First-principles data

With transition-state theory on r²SCAN+rVV10, we obtain for the reaction O-H* + Ru(dmpd)2 → O-Ru(dmpd)* + Hdmpd (Ru(dmpd)2 = bis(2,4-dimethylpentadienyl)ruthenium) at a full inhibitor layer of bis(dimethylamino)dimethylsilane (bound by SiMe2(NMe2)2 + H* → SiC4H12N* + C2H7N; 2.1 per nm²) on amorphous SiO2 with 4.1 OH/nm² (in-plane cell area 1.45 nm², pressure of the gas 10 Pa) (remark: not checked against measurements; from a constrained structure, not a true saddle; one patch of a glass that a learned potential made; the separated products may be too high; the slab has a lower form; with estimated vibrations) a log10 of the net rate per site in s⁻¹, ignoring competing reactions (150 °C) of -13.8, a log10 of the net rate per site in s⁻¹, ignoring competing reactions (250 °C) of -11.2 and a log10 of the net rate per site in s⁻¹, ignoring competing reactions (350 °C) of -9.6.